Calculated properties

formula & case & theory & remark & result \\
\hline
OH-terminated amorphous Al$_2$O$_3$ (7.2 OH nm⁻²) & surface O atom (bonded to 3 Al; 3.3 Å below the adsorbate-free surface's top heavy atom) beside reacted Ta(NMe2)5 (turned into C10H31N5Ta (with H from the slab, on O)), surface coverage 0.45 nm⁻² & HSE06 ΔSCF on r2SCAN+rVV10 geometries & its lab check passed, but had no case like this; one small patch, and a learned potential made the glass; the surface is metastable, as it has a lower form; other products may be lower & core-level O 1s binding energy (from the vacuum level of the adsorbate-free surface, calibrated to one measured line) 536.56 eV; core-level O 1s binding-energy shift (relative to the substrate's own line) 0.57 eV \\
orthorhombic Hf0.5Zr0.5O2 between W(001) electrodes with 6.0 more O per nm² & O atom (bonded to 1 Al at 1.80 Å, 1 W at 2.01 Å and 1 Zr at 2.20 Å; bonded to the added Al; 1.9 Å into the orthorhombic Hf0.5Zr0.5O2 from the electrode's outer plane that the polarization points towards) at Al on Zr's site (3.1 Å into the orthorhombic Hf0.5Zr0.5O2 from the electrode's outer plane that the polarization points towards) in a stack & LAK ΔSCF on r2SCAN geometries & atoms' shifts narrowly missed their lab check; one small model of the interface; the stack has a lower, rebuilt form; the oxide's binding energies are probably too high & core-level O 1s binding energy (from the Fermi level, calibrated to one measured line) 530.15 eV \\
bare monoclinic HfO2(-111) & surface O atom (bonded to 3 Hf, and to Hf of the adsorbate; 0.4 Å below the adsorbate-free surface's top heavy atom) beside intact adsorbed Hf(NEtMe)4, coverage 0.76 per nm² & r2SCAN ΔSCF on r2SCAN+rVV10 geometries & its lab check passed, but had no case like this & core-level O 1s binding energy (from the vacuum level of the adsorbate-free surface, calibrated to one measured line) 535.26 eV; core-level O 1s binding-energy shift (relative to the substrate's own line) -0.22 eV; initial-state part of the O 1s shift (relative to the substrate's own line) -0.09 eV; final-state (screening) part of the O 1s shift (relative to the substrate's own line) -0.13 eV \\
β-Si3N4(0001) with 6.0 F and 6.0 NH per nm² & O atom (in C4H10AlO; bonded to C and Al) of reacted AlMe2(OiPr) (split into C4H10AlFO (with F from the slab, on F) and CH3 (on Si)), surface coverage 0.67 nm⁻² & HSE06 ΔSCF on r2SCAN+rVV10 geometries & its lab check passed, but had no case like this; other products may be lower & core-level O 1s binding energy (from the vacuum level of the adsorbate-free surface, calibrated to one measured line) 536.02 eV \\
bare, unpassivated amorphous InGaZnO$_4$ & surface O atom (bonded to Ga and 2 Zn; 2.6 Å below the adsorbate-free surface's top heavy atom) beside intact adsorbed Ru(EtCp)2, surface coverage 0.86 nm⁻² & PBEsol ΔSCF on r2SCAN+rVV10 geometries & its lab check passed, but had no case like this; one small patch, and a learned potential made the glass; a bond of the surface opens & core-level O 1s binding energy (from the vacuum level of the adsorbate-free surface, calibrated to one measured line) 535.75 eV; core-level O 1s binding-energy shift (relative to the substrate's own line) -0.33 eV \\
α-cristobalite SiO2(101) with 4.9 single silanols per nm² & O atom (in H3O3Si; bonded to 2 O) of the adsorbed product of the step O-SiH3* + O3 → O-SiH2(OOOH)* (earlier: SiH3(NiPr2) binds at O-H and loses NiPr2 as HNiPr2), coverage 0.61 per nm² & HSE06 ΔSCF on r2SCAN+rVV10 geometries & its lab check passed, but had no case like this; the product may have lower forms; less sure, as electrons probably drifted into a level that the hole pulls down & core-level O 1s binding energy (from the vacuum level of the adsorbate-free surface, calibrated to one measured line) 541.18 eV; core-level O 1s binding-energy shift (relative to the substrate's own line) 3.22 eV \\
TiN(001)/a-Ta$_2$O$_5$/TiN(001) stack with 5.2 extra O atoms per nm² & mean line of the regular O atoms 3 to 5.5 Å from the metal in the amorphous Ta2O5 in a stack & PBEsol ΔSCF on r2SCAN geometries & one small model of the interface; the oxide's binding energies are probably too high & core-level O 1s binding energy (from the Fermi level, calibrated to one measured line) 530.49 eV \\
amorphous HfO2 between TiN(001) electrodes with 5.2 more O per nm² & O atom (bonded to 3 Hf at 1.99 to 2.15 Å; 4.1 Å into the amorphous HfO2 from the electrode's outer plane) in a stack & PBEsol ΔSCF on r2SCAN geometries & atoms' shifts narrowly missed their lab check; one small model of the interface; the stack has a lower, rebuilt form; the oxide's binding energies are probably too high & core-level O 1s binding energy (from the Fermi level, calibrated to one measured line) 529.77 eV \\
adsorbate-free Ru (0001) facet & O atom (bonded to H and C, and to Ru of the surface) of intact adsorbed MeOH, surface coverage 0.99 nm⁻² & PBEsol ΔSCF on r2SCAN+rVV10 geometries & - & core-level O 1s binding energy (from the Fermi level, calibrated to one measured line) 533.05 eV \\
Ir(111), with a quarter layer of O in fcc hollows (2×2) & surface O atom (bonded to H and 2 Ir; 0.4 Å above the adsorbate-free surface's top heavy atom) beside the adsorbed product of the step RuCp2 → C10H9Ru* + H* (RuCp2 dissociates at a C-H bond of a ring), coverage 0.98 per nm² & RPBE ΔSCF on r2SCAN+rVV10 geometries & its lab check passed, but had no case like this; the product may have lower forms & core-level O 1s binding energy (from the Fermi level, calibrated to one measured line) 530.39 eV \\
adsorbate-free Cu (111) facet & O atom (bonded to H and C, and to Cu of the surface) of intact adsorbed ethylene glycol, surface coverage 1.14 nm⁻² & PBEsol ΔSCF on r2SCAN+rVV10 geometries & - & core-level O 1s binding energy (from the Fermi level, calibrated to one measured line) 532.82 eV \\
bare Ta(110) & O atom (in OH; bonded to H, and to 3 Ta of the surface) of reacted acetic acid (split into C2H3O (on Ta) and OH (on Ta)), coverage 0.81 per nm² & RPBE ΔSCF on r2SCAN+rVV10 geometries & other products may be lower & core-level O 1s binding energy (from the Fermi level, calibrated to one measured line) 532.71 eV \\
bare, unpassivated (110) NiAl & O atom (bonded to C and Si, and to Al of the surface) of intact adsorbed SiMe3(OMe), surface coverage 1.08 nm⁻² & RPBE ΔSCF on r2SCAN+rVV10 geometries & its lab check passed, but had no case like this; the hole is probably overscreened in this small cell & core-level O 1s binding energy (from the Fermi level, calibrated to one measured line) 533.07 eV \\
bare, unpassivated (110) RuAl & O atom (bonded to H and C) of intact adsorbed hexafluoroacetylacetone (enol), surface coverage 1.00 nm⁻² & r2SCAN ΔSCF on r2SCAN+rVV10 geometries & its lab check passed, but had no case like this & core-level O 1s binding energy (from the Fermi level, calibrated to one measured line) 532.74 eV \\
pristine CoSi$_2$(111) terminated by a complete Si–Co–Si triple layer & O atom (bonded to 2 Si and Co of the surface) of reacted O3 (split into 2 × O (on Si) and O (on Co and Si)), surface coverage 0.91 nm⁻² & RPBE ΔSCF on r2SCAN+rVV10 geometries & its lab check passed, but had no case like this; other products may be lower & core-level O 1s binding energy (from the Fermi level, calibrated to one measured line) 531.30 eV \\
Mo(110) with one threefold-site O atom per two top-layer Mo atoms (2×1 periodicity) & surface O atom (bonded to 3 Mo, and to Hf of the adsorbate; 0.2 Å above the adsorbate-free surface's top heavy atom; one of 2 alike) beside reacted HfCp(NMe2)3 (split into C9H17HfN2 (on Mo and O) and C2H6N (on Mo)), surface coverage 0.89 nm⁻² & PBEsol ΔSCF on r2SCAN+rVV10 geometries & its lab check passed, but had no case like this; other products may be lower & core-level O 1s binding energy (from the Fermi level, calibrated to one measured line) 530.99 eV \\
gaseous pentamethoxotantalum (Ta(OMe)5) & O atom (bonded to C and Ta; one of 5 alike), molecule in vacuo & RPBE ΔSCF on r2SCAN+rVV10 geometries & its lab check passed, but lacked some of these elements & core-level O 1s binding energy (from the vacuum level, calibrated to one measured line) 536.87 eV; core-level O 1s binding-energy shift (relative to O bonded to 2 H in gaseous H2O) -3.03 eV \\
bare GaAs(110) & O atom (bonded to H and C) of intact adsorbed acetic acid, coverage 0.74 per nm² & PBEsol ΔSCF on r2SCAN+rVV10 geometries & its lab check passed, but had no case like this; less sure, as electrons probably drifted into a level that the hole pulls down & core-level O 1s binding energy (from the vacuum level of the adsorbate-free surface, calibrated to one measured line) 538.87 eV \\
fluorinated anatase TiO2(001), with 4.7 terminal F per nm² & surface O atom (bonded to 3 Ti; 3.4 Å below the surface's top heavy atom; one of 6 alike) & r2SCAN ΔSCF on r2SCAN+rVV10 geometries & its lab check passed, but had no case like this; the real surface's full reconstruction is left out & core-level O 1s binding energy (from the vacuum level, calibrated to one measured line) 536.56 eV \\
amorphous Al2O3 on amorphous InGaZn4O7 & mean line of the regular O atoms inside the amorphous Al2O3 in a stack & r2SCAN ΔSCF on HSE06 geometries & one small model of the interface; includes this model's interface dipole & core-level O 1s binding energy (from the valence band maximum of amorphous InGaZn4O7, calibrated to one measured line) 529.31 eV \\
adsorbate-free W (110) facet & O atom (bonded to C and Hf) of intact adsorbed Hf(OMe)4, surface coverage 0.88 nm⁻² & r2SCAN ΔSCF on r2SCAN+rVV10 geometries & its lab check passed, but had no case like this & core-level O 1s binding energy (from the Fermi level, calibrated to one measured line) 531.44 eV \\
hydroxylated monoclinic ZrO2(-111), with 4.5 bridging OH per nm² & surface O atom (bonded to Zr, and to Zr of the adsorbate; accepting an H bond from O; 0.3 Å above the adsorbate-free surface's top heavy atom) beside the adsorbed product of the step O-Zr(C5H5)(NMe2)2* + H2O → O-Zr(C5H5)(NMe2)(OH)* + HNMe2 (earlier: ZrCp(NMe2)3 binds at O-H and loses NMe2 as HNMe2), coverage 0.75 per nm² & HSE06 ΔSCF on r2SCAN+rVV10 geometries & its lab check passed, but had no case like this; the product may have lower forms & core-level O 1s binding energy (from the vacuum level of the adsorbate-free surface, calibrated to one measured line) 534.26 eV; core-level O 1s binding-energy shift (relative to the substrate's own line) -0.37 eV \\
Cl-terminated Si(100)-(2×1) (one Cl per dimer atom) & O atom (bonded to 2 Si of the surface) of reacted H2O2 (split into H2O (with no bond to the surface) and O (on Si)), surface coverage 0.85 nm⁻² & PBEsol ΔSCF on r2SCAN+rVV10 geometries & other products may be lower & core-level O 1s binding energy (from the vacuum level of the adsorbate-free surface, calibrated to one measured line) 536.98 eV \\